Calculated properties

Within transition-state theory on r2SCAN+rVV10, the reaction [C6H15O3Si]* + HfI4 → I* + [C6H15O3Si]HfI3* at a full inhibitor layer of trimethoxy(propyl)silane (bound by Si(nPr)(OMe)3 → SiC6H15O3* + ½ H2; 1.9 per nm²) on bare ruthenium(0001) (1.57 nm² surface unit cell, gas-phase pressure of 10 Pa) (remark: not checked against measurements; from a constrained structure, not a true saddle; other bonds change too; the top may be a constrained point on the way into the layer; with estimated vibrations) is found to have a log10 of the net rate per site in s⁻¹, ignoring competing reactions (150 °C) of 3.9, a log10 of the net rate per site in s⁻¹, ignoring competing reactions (250 °C) of 3.4 and a log10 of the net rate per site in s⁻¹, ignoring competing reactions (350 °C) of 2.8.
Antisite arsenic on the boron sublattice in cubic boron arsenide (charge +2, atom: As with 4 As at 2.35 Å, part of the defect) was studied in HSE06 ΔSCF on r2SCAN geometries (remark: such values missed their lab check), where its core-level As 3d binding-energy shift (relative to the perfect crystal) equals 1.81 eV.
a free pair of neutral calcium and nickel atoms (energy: CM frame, scattering: classical, potential: repulsive part, state: lowest found) was studied in scalar-relativistic LDA (remark: not checked against measurements), where its momentum-transfer cross section (at 100 eV) equals 2.96 Å², its momentum-transfer cross section (at 300 eV) equals 1.82 Å², its momentum-transfer cross section (at 1000 eV) equals 0.994 Å² and its momentum-transfer cross section (at 3000 eV) equals 0.493 Å².
Within hybrid DFT (HSE06), gadolinium-doped wurtzite AlN (41.7% of cation sites) (no applied stress, one SQS realization with cell contents Al₂₈Gd₂₀N₄₈) (remark: the same calculation in r2SCAN+rVV10 missed its lab check) is found to have an electromechanical coupling kt² of 13.6 %.
Within HSE06-D3(BJ)//r2SCAN+rVV10, the reaction O-GaEt2* + NH3 → O-GaEt(NH2)* + C2H6 (co-reactant's ligand exchange; following O-H* + GaEt3 → O-GaEt2* + C2H6; the grafted Ga is bonded to one O and one OH of the surface) on α-cristobalite SiO2(101) with 4.9 single silanols per nm² (1.63 nm² cell) (remark: r2SCAN+rVV10 missed its lab check on barriers) is found to have an activation barrier (from the adsorbed state) of 1.27 eV, a transition-state energy (relative to the separated reactants) of 0.24 eV and a reverse barrier (from the adsorbed products) of 0.94 eV.
gaseous RuH2F⁺ (quintet, rearranged, cation of: fluorodihydridoruthenium) was studied in r2SCAN-D4//ωB97X-D3(BJ) (remark: the singlet is spin-contaminated, so the true gap may differ much), where its electronic energy of the singlet relative to the quintet equals 0.58 eV.
The band of the rock of SiH3 bonded to Ge (2 modes per cell) at the reacting site after the step SiH4(g) → SiH3* + H* (at neighbouring atoms of two dimers in one row (bare Si and bare Ge)) on bare Si(001)-2×1 (computational cell 2.4 nm² in area) was studied in rev-vdW-DF2 (remark: the product may have lower forms), where its harmonic wavenumber (intensity-weighted mean) equals 488 cm-1.
nucleophilic attack by F⁻(aq) on the SiON model cluster Si(NHSiH₃)(OSiH₃)(OH)-NHSiH₃ with rupture of the Si–N bond (3 additional explicit water molecules, 1 M etchant, associative pathway, not the lowest path found) was studied in LC-ωPBE-D3(BJ)/SMD//B3LYP-D4 (remark: this method missed its lab check; ωB97M-V's Si-N barriers are far below those from measured etch rates), where its Gibbs energy barrier at 25 °C (largest rise from the reactants or any minimum reached first) equals 76.8 kJ/mol.
An O atom (bonded to 2 In, 1 Ga and 1 Zn; 3.93 Å from the defect) at interstitial H (charge +1; as a hydroxyl; nearest metals Ga at 2.5 Å, Ga at 2.5 Å, In at 2.6 Å, Ga at 2.7 Å and In at 3.1 Å) in amorphous In-Ga-Zn oxide (In:Ga:Zn = 2:2:1) was studied in DFT (r2SCAN) (remark: not checked against measurements; a learned potential made the glass; without the cell's charged background, about 0.2 eV higher per unit of positive charge; with the core hole its sign may differ), where its initial-state O 1s binding-energy shift (relative to its element's mean in the defect-free film) equals 0.71 eV and its initial-state O 1s binding-energy shift (relative to the same atom without the defect) equals -0.10 eV.
the Σ89 (13 3 0)[001] symmetric tilt grain boundary in bcc Mo was studied in r2SCAN + Landauer transport (remark: this method missed its lab check), where its specific resistance equals 0.739 fΩ m², its mean electron reflection probability equals 47.7 % and its Landauer conductance per area equals 0.6453 ×10¹⁵ S/m².
Within r2SCAN+rVV10, a 3-atom molybdenum cluster supported on monolayer SnS₂ in the 1T phase (most stable three-dimensional or standing geometry) is found to have a shortest Mo-Mo distance within the cluster of 2.10 Å, a shortest distance to a surface S atom of 2.31 Å, a net Bader charge on the cluster of 1.46 e, a net Hirshfeld spin moment on the cluster of 0.1 μB and an adhesion energy against the free cluster frozen in this shape (positive if bound) of 4.70 eV.
Within r2SCAN-D4/SMD//B3LYP-D4 with no outer waters, C₉H₆NO⁻ binding to [In(H₂O)₆]³⁺ in water to give [In(C₉H₆NO)(H₂O)₄]²⁺ with release of 2 H₂O (ligand, in any protonation state: 8-hydroxyquinolinate) (remark: the same calculation in ωB97M-V/SMD missed its lab check; the method's mean absolute error on like measurements is 8.8 log units; a structure keeps a stray imaginary mode) is found to have a log10 of the binding constant at 25 °C of 23.6.